First-principles data

According to PET-OMAD-S (machine-learned potential), the (010) surface of TiNbAl6 (C2/m) (3.8 Å film) has a surface energy σ of 1.9 J/m^2. At the DFT (LDA) level, a (112̄0)-oriented surface of AlAsBSb (P3m1, #156) (7.5 Å slab) (remark: doubtful: it includes the strain energy of another functional's geometry) shows a surface energy σ of 0.2 J/m^2.